[PBE] Mg2SnGeN4 (Pc), +1% uniaxial strain along [001]: electron effective mass = 0.21 electron masses
[PBE] Ca2PbF6 (P-3m1): calculated band gap = 4.8 eV
[HSE06@PBE] orthorhombic GeS (Pnma), -1% uniaxial strain along [001] (remark: doubtful: the k-points may have missed a band edge, or a crossing of bands): calculated band gap = 1.6 eV; vs measured: unstrained GeS (Pnma): band gap = 1.6 eV
[PBEsol] A7 Sb: lattice constant a = 4.313 Å, lattice constant c = 11.03 Å, density = 6.826 g/cm³, mean distance to the nearest neighbour = 2.920 Å, shortest distance from Sb to its first shell of neighbours = 2.920 Å, longest distance from Sb to its first shell of neighbours = 3.291 Å; vs measured: a = 4.31 Å (trigonal), density = 6.62 g/cm³ (A7)
[PBEsol] FeNbAs2Cl2 (P-6m2), ferromagnetic: calculated band gap = 0.0 eV
[r2SCAN+rVV10] KBiHf2O6 (Pmm2): calculated band gap = 3.6 eV
[r²SCAN] Mn2RuPtSb2 (Pmn21) (remark: doubtful: it includes the strain energy of another functional's geometry): formation energy = -0.2 eV per atom
[LDA] Cd4HgS5 (Imm2), under biaxial strain of +1% in the (001) plane: hole mass (harmonic mean over directions) = 0.160 m_e, energy relative to the unstrained cell = 0.740 meV/atom, mean in-plane stress, positive in tension = 0.481 GPa